First-principles data

| Crystal | System | Theory | Remark | end-point energy difference of the switching path (final minus initial) at fixed dopant arrangement [meV per formula unit] | Spontaneous polarisation along c, taken as half the switched charge [μC/cm2] |
|---|---|---|---|---|---|
| polar Pca2₁ Hf$_{0.5}$Zr$_{0.5}$O$_{2}$ containing Zn on 3.12% of cation sites together with compensating O-site vacancies on 1.56% of O sites | ε = +2% (biaxial), (001) film, Zr$_{16}$Hf$_{15}$ZnO$_{63}$ SQS supercell, uniform P reversal, spacer and polar layers trading places | r2SCAN+rVV10 | not checked against measurements | 10.3 | 42.8 |
| polar Pca2₁ ZrO$_{2}$ containing Sc on 12.5% of cation sites together with compensating O-site vacancies on 3.12% of O sites | ε = +2% (biaxial), (001) film, Zr$_{28}$Sc$_{4}$O$_{62}$ SQS supercell, uniform P reversal along the tetragonal-mediated path | DFT-r2SCAN | not checked against measurements; the polar phase is strongly distorted; the tetragonal structure is distorted | 3.7 | 32.0 |
| polar Pca2₁ ZrO$_{2}$ containing Er on 6.25% of cation sites together with compensating O-site vacancies on 1.56% of O sites | ε = +2% (biaxial), (001) film, Zr$_{30}$Er$_{2}$O$_{63}$ SQS supercell, uniform P reversal, spacer and polar layers trading places | DFT (LDA) | not checked against measurements | 10.5 | 45.4 |
| polar orthorhombic (Pca21) ZrO$_{2}$ with Si on 3.12% of the cation sites and Sn on 3.12% of the cation sites | stress-free cell, one SQS of composition Zr$_{30}$SiSnO$_{64}$, uniform +P to -P reversal, polar ↔ spacer layers | DFT (LDA) | not checked against measurements | 3.4 | 44.3 |
| polar Pca2₁ HfO$_{2}$ containing Mg on 3.12% of cation sites together with compensating O-site vacancies on 1.56% of O sites | ε = +2% (biaxial), (001) film, Hf$_{31}$MgO$_{63}$ SQS supercell, uniform P reversal along the tetragonal-mediated path | r2SCAN+rVV10 | not checked against measurements; the tetragonal structure is no minimum here, so the path may pass by others | 8.5 | 43.0 |